Calculated properties

Calculations on the (Mg$_\text{Zn}$ + Li$_\text{Zn}$) complex in B4 ZnO (charge 0, spin 1/2, about Cs symmetry, nucleus: Mg with 4 O at 1.93 to 1.97 Å, part of the defect, 3.28 Å from the atom with the most spin) with PBEsol on HSE06 geometries (remark: another electronic state than HSE06's; the isotropic part lacks core polarization) yield an isotropic ²⁵Mg hyperfine coupling a of 0.20 MHz and an axial ²⁵Mg hyperfine coupling b (A∥ = a + 2b) of -0.02 MHz.
With PBEsol on r2SCAN geometries, we obtain for an extra Ge atom in hydrogenated amorphous silicon carbide (SiC:H) with 42% H (mean over cells' lowest sites) (remark: not checked against measurements; the glass is a bond-switching model; charge or spin leaves the guest in some cells; a charge between them is left out, as it didn't stay on the guest; inside a band) a transition level above valence band (+2/0) of -0.11 eV.